First-principles data

Formula, Space group, Case, Functional, Remark, Result
Ti, P63/mmc, "P migration by the interstitial mechanism, in the slowest direction, along [001]", r2SCAN + harmonic transition-state theory, "not checked against measurements; most of the impurity would be trapped at vacancies, so a measured diffusivity would be lower; reaching this path from the most stable site may cost more", log10 of the diffusion coefficient in m²/s at 100 °C -19.8; log10 of the diffusion coefficient in m²/s at 400 °C -13.3; log10 of the diffusion coefficient in m²/s at 800 °C -10.3; activation energy for diffusion from the Arrhenius slope at 400 °C 1.07 eV; common logarithm of the diffusion frequency factor D₀ in m²/s at 400 °C -5.3
hafnium diboride, P6/mmm, "carbon interstitial migration, along the fastest diffusion direction, in the (001) plane", RPBE + harmonic transition-state theory on rescaled r2SCAN geometries and vibrations, "not checked against measurements; most of the impurity would be trapped at vacancies, so a measured diffusivity would be lower", log10 of the diffusion coefficient in m²/s at 100 °C -23.5; log10 of the diffusion coefficient in m²/s at 400 °C -15.8; log10 of the diffusion coefficient in m²/s at 800 °C -12.3; activation energy for diffusion from the Arrhenius slope at 400 °C 1.27 eV; common logarithm of the diffusion frequency factor D₀ in m²/s at 400 °C -6.3
platinum dialuminide, Fm-3m, oxygen interstitial migration, PBEsol + harmonic transition-state theory on rescaled r2SCAN geometries and vibrations, "not checked against measurements; the lowest interstitial has a host atom off its site, which may take a high barrier to reach; in the undisturbed crystal it would dissolve less, bind to vacancies more strongly and perhaps move faster; reaching this path from the most stable site may cost more", log10 of the diffusion coefficient in m²/s at 100 °C -19.6; log10 of the diffusion coefficient in m²/s at 400 °C -14.3; log10 of the diffusion coefficient in m²/s at 800 °C -11.8; activation energy for diffusion from the Arrhenius slope at 400 °C 0.88 eV; common logarithm of the diffusion frequency factor D₀ in m²/s at 400 °C -7.7
one additional N atom incorporated in an amorphous Ir45Ta55 matrix, -, "averaged over structural models, excluding tunneling", PBEsol + harmonic transition-state theory on rescaled r2SCAN geometries and vibrations, not checked against measurements; for H in metallic glasses such barriers are mostly above the measured ones; a learned potential made the glass; may be off by several orders of magnitude, log10 of the diffusion coefficient in m²/s at 25 °C -55.5; log10 of the diffusion coefficient in m²/s at 100 °C -45.7; log10 of the diffusion coefficient in m²/s at 400 °C -28.2
Ni2Al3, P-3m1, "fluorine interstitial migration, along the fastest diffusion direction, in the (001) plane", r2SCAN+rVV10 + harmonic transition-state theory on rescaled r2SCAN geometries and vibrations, "not checked against measurements; the barrier within one plane is at rougher settings; one saddle of the network is mostly a move of host atoms, with an assumed prefactor; one hop wasn't confirmed by a DFT saddle, so a barrier may be higher; reaching this path from the most stable site may cost more", log10 of the diffusion coefficient in m²/s at 100 °C -22.5; log10 of the diffusion coefficient in m²/s at 400 °C -15.6; log10 of the diffusion coefficient in m²/s at 800 °C -12.3; activation energy for diffusion from the Arrhenius slope at 400 °C 1.15 eV; common logarithm of the diffusion frequency factor D₀ in m²/s at 400 °C -6.9
one additional C atom incorporated in an amorphous Ta2N matrix, -, "averaged over structural models, excluding tunneling", RPBE + harmonic transition-state theory on rescaled r2SCAN geometries and vibrations, "not checked against measurements; a most stable site has a host atom moved to another place, and a lower one may have been missed; an unconverged hop may be higher; for H in metallic glasses such barriers are mostly above the measured ones; a learned potential made the glass; may be off by several orders of magnitude", log10 of the diffusion coefficient in m²/s at 25 °C -49.0; log10 of the diffusion coefficient in m²/s at 100 °C -40.5; log10 of the diffusion coefficient in m²/s at 400 °C -25.3
an extra Cl atom in amorphous TiN, -, "mean over cells, no tunneling", RPBE + harmonic transition-state theory on rescaled r2SCAN geometries and vibrations, "not checked against measurements; the glass itself settled at a site, which makes this unsure; a most stable site has a host atom moved to another place, and a lower one may have been missed; one hop may have a higher saddle; an unconverged hop may be higher; mostly host atoms move at a saddle, so the prefactor is poor; a site's energy may be too low, if the glass itself settled; the chain of hops may not join up in DFT; for H in metallic glasses such barriers are mostly above the measured ones; a learned potential made the glass; may be off by several orders of magnitude", log10 of the diffusion coefficient in m²/s at 25 °C -71.4; log10 of the diffusion coefficient in m²/s at 100 °C -58.5; log10 of the diffusion coefficient in m²/s at 400 °C -35.6
iridium monosilicide, Pnma, "sulfur interstitial migration, S kicks out Si and occupies its site during migration, slowest axis ∥ [010]", PBEsol + harmonic transition-state theory on rescaled r2SCAN geometries and vibrations, "not checked against measurements; one saddle of the network is mostly a move of host atoms, with an assumed prefactor; most of the impurity would be trapped at vacancies, so a measured diffusivity would be lower", log10 of the diffusion coefficient in m²/s at 100 °C -28.8; log10 of the diffusion coefficient in m²/s at 400 °C -18.7; log10 of the diffusion coefficient in m²/s at 800 °C -14.2; activation energy for diffusion from the Arrhenius slope at 400 °C 1.67 eV; common logarithm of the diffusion frequency factor D₀ in m²/s at 400 °C -6.3
nickel monosilicide, Pnma, "bromine interstitial migration, stable site: Br in place of Si, Si pushed out, slowest path, the [001] direction", r2SCAN + harmonic transition-state theory, "not checked against measurements; the small cell strains the interstitial, raising its energy; the small cell strains the saddle, raising its energy; one saddle of the network is mostly a move of host atoms, with an assumed prefactor; most of the impurity would be trapped at vacancies, so a measured diffusivity would be lower; reaching this path from the most stable site may cost more", log10 of the diffusion coefficient in m²/s at 100 °C -36.9; log10 of the diffusion coefficient in m²/s at 400 °C -23.6; log10 of the diffusion coefficient in m²/s at 800 °C -17.5; activation energy for diffusion from the Arrhenius slope at 400 °C 2.20 eV; common logarithm of the diffusion frequency factor D₀ in m²/s at 400 °C -7.2
an extra F atom in amorphous W2C, -, "mean over cells, no tunneling", PBEsol + harmonic transition-state theory on rescaled r2SCAN geometries and vibrations, "not checked against measurements; the glass itself settled at a site, which makes this unsure; a most stable site has a host atom moved to another place, and a lower one may have been missed; the search's rougher settings may have chosen the wrong site or path; the chain of hops may not join up in DFT; an unconverged hop may be higher; for H in metallic glasses such barriers are mostly above the measured ones; a learned potential made the glass; may be off by several orders of magnitude", log10 of the diffusion coefficient in m²/s at 25 °C -53.7; log10 of the diffusion coefficient in m²/s at 100 °C -44.3; log10 of the diffusion coefficient in m²/s at 400 °C -27.6
divanadium nitride, P-31m, "carbon interstitial migration, kick-out path with C replacing lattice N, slowest axis, lying in the (001) plane", r2SCAN + harmonic transition-state theory, "not checked against measurements; the lowest interstitial has a host atom off its site, which may take a high barrier to reach; in the undisturbed crystal it would dissolve less, bind to vacancies more strongly and perhaps move faster; one saddle of the network is mostly a move of host atoms, with an assumed prefactor", log10 of the diffusion coefficient in m²/s at 100 °C -43.0; log10 of the diffusion coefficient in m²/s at 400 °C -26.8; log10 of the diffusion coefficient in m²/s at 800 °C -19.4; activation energy for diffusion from the Arrhenius slope at 400 °C 2.68 eV; common logarithm of the diffusion frequency factor D₀ in m²/s at 400 °C -6.8
tantalum diboride, P6/mmm, "fluorine interstitial migration, along the fastest diffusion direction, in the (001) plane", r2SCAN+rVV10 + harmonic transition-state theory on rescaled r2SCAN geometries and vibrations, "not checked against measurements; the real crystal is probably full of vacancies, unlike this ideal one; most of the impurity would be trapped at vacancies, so a measured diffusivity would be lower", log10 of the diffusion coefficient in m²/s at 100 °C -11.8; log10 of the diffusion coefficient in m²/s at 400 °C -9.7; log10 of the diffusion coefficient in m²/s at 800 °C -8.6; activation energy for diffusion from the Arrhenius slope at 400 °C 0.36 eV; common logarithm of the diffusion frequency factor D₀ in m²/s at 400 °C -6.9